Calculations on the B_N defect in wurtzite GaN (charge state -1, 1 unpaired electron, free-carrier scattering neglected, directionally averaged) with HSE06 (partly with r²SCAN force constants) + T-matrix and Boltzmann transport (remark: the same calculation in r2SCAN missed its lab check on dopants that give free carriers; the defect's scattering is probably a little low; leaves out scattering by the defect's spin or reorientation; the change in the bonds probably reaches beyond the atoms calculated; from a small supercell, whose images affect the defect strongly) yield a lattice heat conductivity for 1 × 10¹⁷ defects per cubic centimetre at 300 K of 238 W/(m K), a phonon heat conductivity for 1 × 10¹⁸ defects per cubic centimetre at 300 K of 232 W/(m K), a lattice thermal conductivity κ_l (300 K, 1e19 defects/cm³) of 193 W/(m K), a lattice thermal conductivity at 300 K for a defect concentration of 1 × 10²⁰ cm⁻³ of 93.3 W/(m K) and a lattice thermal conductivity at 300 K for a defect concentration of 1 × 10²¹ cm⁻³ of 27.0 W/(m K).
Calculations on Mg on C's site in C [Fd-3m] (neutral, 2 unpaired electrons) with r²SCAN + T-matrix and Boltzmann transport (remark: this method missed its lab check; leaves out scattering by the defect's spin or reorientation; rough, as its spin state depends on the k-points; rough, as a distortion around the defect is nearly unstable; sensitive to a small gap between the defect's levels) yield a lattice heat conductivity for 1 × 10¹⁷ defects per cubic centimetre at 300 K of 2250 W/(m K), a phonon heat conductivity for 1 × 10¹⁸ defects per cubic centimetre at 300 K of 1910 W/(m K), a lattice thermal conductivity κ_l (300 K, 1e19 defects/cm³) of 1050 W/(m K) and a lattice thermal conductivity at 300 K for a defect concentration of 1 × 10²⁰ cm⁻³ of 270 W/(m K).
With r²SCAN + T-matrix and Boltzmann transport, we obtain for the Al_i defect in zinc indium gallium oxide (ZnInGaO4) [R3m, No. 160] (orientationally averaged, ordered configuration, +3 charge state, without scattering by free carriers) (remark: this method missed its lab check on dopants that give free carriers; the defect's scattering is probably a little low; the real, disordered material conducts heat much less well) a lattice heat conductivity for 1 × 10¹⁷ defects per cubic centimetre at 300 K of 24.0 W/(m K), a phonon heat conductivity for 1 × 10¹⁸ defects per cubic centimetre at 300 K of 23.7 W/(m K), a lattice thermal conductivity κ_l (300 K, 1e19 defects/cm³) of 21.9 W/(m K), a lattice thermal conductivity at 300 K for a defect concentration of 1 × 10²⁰ cm⁻³ of 14.9 W/(m K) and a lattice thermal conductivity at 300 K for a defect concentration of 1 × 10²¹ cm⁻³ of 6.89 W/(m K).